Computed values

Q: What does MACE-MPA-0 (machine-learned potential) give for Sb_Ca in monoclinic HfCaK2Se4 in P2/m (on 1 of 4 sublattice sites)?
A: The substitution energy is 3.7 eV.

Task: estimate the HSE result for O substituting for N (site 7 of 7) in Ga3AlB3N7 in R3m (14.3% O).
Answer: theoretical gap between filled and empty levels 0.655 eV, net spin moment of the cell 1 μB and largest spin moment on one atom 0.116 μB

Task: estimate the PET-OMat-S (machine-learned potential) result for C_i^{0} in tetragonal ZnPd6Ta in P4/mmm (32-atom supercell, elemental reference states).
Answer: formation energy 1.8 eV

Q: What does OFR2 give for tetragonal Ga2AgRhLa (100) in P4/nmm (8.6 Å thick)?
A: The density of states within about 0.2 eV of the Fermi level is 0.705 states/eV per atom.